{"formula": "trigonal HgZn2SSe2", "sg": "P3m1, trigonal", "case": "neutral antisite S on the Se sublattice (SSe) (next to 3 Hg and 1 Zn), 24-atom cell", "xc": "HSE06", "computed width of the largest electronic gap close to EF [eV]": 1.108, "computed electronic gap between occupied and empty levels [eV]": 1.108}
{"formula": "beta-CsBiS2", "sg": "P21/c", "case": "neutral Cs vacancy, 32-atom cell", "xc": "r2SCAN", "computed width of the largest electronic gap close to EF [eV]": 1.508, "computed electronic gap between occupied and empty levels [eV]": 0.055, "measured": "undoped CsBiS2 (β, CsSbS2 type, P21/c): band gap = 1.43 eV"}
{"formula": "trigonal Ba3Ti2PbO9", "sg": "P-3m1, trigonal", "case": "neutral vacancy on the O sublattice (VO) (next to 2 Ti), 30-atom cell", "xc": "SOGGA", "computed width of the largest electronic gap close to EF [eV]": 2.135, "computed electronic gap between occupied and empty levels [eV]": 2.135}
{"formula": "monoclinic Ag2Ga2STe3", "sg": "C2, monoclinic", "xc": "HSE06", "computed width of the largest electronic gap close to EF [eV]": 1.389, "computed electronic gap between occupied and empty levels [eV]": 1.389}